First-principles data

r2SCAN+rVV10 predicts that 2H-WS2 (P63/mmc) with Cl on 1% of the S sites (3.7×10²⁰ cm⁻³) (bulk layered crystal, periodic array of neutral dopants, at the undoped r2SCAN+rVV10 lattice, a competing form, site symmetry 3m) (remark: not checked against measurements) has an energy relative to the preferred form with site symmetry m of 0.05 eV, an average first-shell distance around chlorine of 2.506 Å and a Cl off-centering distance of 0.11 Å. r²SCAN predicts that MgZnO2 (Pmc21) with Sb on 6.25% of the Mg sites (1.3×10²¹ cm⁻³) (ordered alloy, periodic array of neutral dopants, at the undoped r2SCAN lattice, a competing form, site symmetry m) (remark: not checked against measurements) has an energy relative to the preferred form with site symmetry m of 0.11 eV, an average first-shell distance around antimony of 2.240 Å, a shortest bond length around Sb of 2.078 Å, a longest Sb nearest-neighbor bond length of 2.584 Å, a Sb off-centering distance of 0.27 Å and a total moment μ_tot per dopant of 0.92 μB. r²SCAN predicts that InGaZnO4 (space group R3m) doped with 1.4×10²¹ cm⁻³ V on 11.1% of the Ga sites (crystal with Ga and Zn in separate layers, periodic array of neutral dopants, at the undoped r2SCAN lattice, a competing form, site symmetry m) (remark: not checked against measurements) has an energy relative to the preferred form with site symmetry m of 0.00 eV, an average first-shell distance around vanadium of 1.959 Å, a shortest bond length around V of 1.921 Å, a longest V nearest-neighbor bond length of 2.060 Å, a V off-centering distance of 0.07 Å and a total moment μ_tot per dopant of 1.93 μB.